Simulation summary

crystal, space group, system, functional, result
monoclinic YRh2NiB, P2/m, -, DFT-HSE06, density of electronic states g(E) within roughly 0.4 eV on either side of the Fermi level 0.078 states/eV per atom
Ag14InSn, P4/mmm, "neutral In-on-Ag antisite (site 2 of 5), 32-atom cell", DFT-r2SCAN, density of electronic states g(E) within roughly 0.4 eV on either side of the Fermi level 0.288 states/eV per atom
Mg2Sc3Ni3, P63/mcm, "Au substituting for Ni, 1 in 12", DFT-r2SCAN, density of electronic states g(E) within roughly 0.4 eV on either side of the Fermi level 0.755 states/eV per atom
monoclinic BaSr3Cu2, C2/m, -, v2-sregTM, density of electronic states g(E) within roughly 0.4 eV on either side of the Fermi level 0.928 states/eV per atom
orthorhombic TiCoPtCu, Pmmm, "Cd_Cu center, substituted fraction x = 1/8", HISS, density of electronic states g(E) within roughly 0.4 eV on either side of the Fermi level 0.283 states/eV per atom
AsSb5, Cm, -, r2SCAN+D4, density of electronic states g(E) within roughly 0.4 eV on either side of the Fermi level 0.127 states/eV per atom
CdI2-type palladium ditelluride, -, "Ca_Pd center, substituted fraction x = 1/9", mBEEF, density of electronic states g(E) within roughly 0.4 eV on either side of the Fermi level 0.498 states/eV per atom
tetragonal TiNb2Si2, P4/mbm, -, DFT-PBEsol, density of electronic states g(E) within roughly 0.4 eV on either side of the Fermi level 0.381 states/eV per atom
hexagonal Pt3Ni, P-6m2, "neutral Ni_Pt center (next to 12 Pt), 36-atom simulation cell", HISS, density of electronic states g(E) within roughly 0.4 eV on either side of the Fermi level 0.416 states/eV per atom; spin polarization around the Fermi energy -15.10 %; net magnetic moment of the simulation cell (spin only) 20.13 μB; largest single-site spin moment (m_max) 1.430 μB
Zr2V3Ir, P63/mmc, -, DFT-PBEsol, density of electronic states g(E) within roughly 0.4 eV on either side of the Fermi level 1.055 states/eV per atom
Nb2AlC MAX phase, -, "bismuth replacing aluminum, 1 out of 8", BEEF-vdW, density of electronic states g(E) within roughly 0.4 eV on either side of the Fermi level 0.413 states/eV per atom
La2Ir4CuGa3, P-4m2, "neutral Ir vacancy (site 2 of 3), 30-atom cell", vdW-DF, density of electronic states g(E) within roughly 0.4 eV on either side of the Fermi level 0.489 states/eV per atom
Cr3Si-type Nb3Rh, -, "Mo_Rh center, substituted fraction x = 1/8", DFT-PBEsol, density of electronic states g(E) within roughly 0.4 eV on either side of the Fermi level 0.886 states/eV per atom
RhMn3Te8, -, sheet, DFT-PBEsol, density of electronic states g(E) within roughly 0.4 eV on either side of the Fermi level 0.450 states/eV per atom; spin polarization around the Fermi energy -14.62 %; largest single-site spin moment (m_max) 2.775 μB
monoclinic Ta8Nb3, C2/m, -, GAM, density of electronic states g(E) within roughly 0.4 eV on either side of the Fermi level 1.351 states/eV per atom
orthorhombic FeAl6, Cmcm, "Sn_Fe center, substituted fraction x = 1/4", DFT-PBEsol, density of electronic states g(E) within roughly 0.4 eV on either side of the Fermi level 0.439 states/eV per atom